DFT results

crystal & space group & method & remark & alloy formation enthalpy from the P4/mmm parent compounds Ba2ZrSnO6 and Sr2ZrSnO6 [meV/atom] \\
\hline
tetragonal Ba3 O12 Sn2 Sr1 Zr2 & I4mm, tetragonal & PBE0+D3(BJ) & doubtful: it includes the strain energy of another functional's geometry & 0.591 \\
tetragonal Ba1 O12 Sn2 Sr3 Zr2 & I4mm, tetragonal & PBE0+D3(BJ) & doubtful: it includes the strain energy of another functional's geometry & 0.697 \\
tetragonal Ba1 O6 Sn1 Sr1 Zr1 & I4/mmm, tetragonal & PBE & doubtful: it includes the strain energy of another functional's geometry & 2.643 \\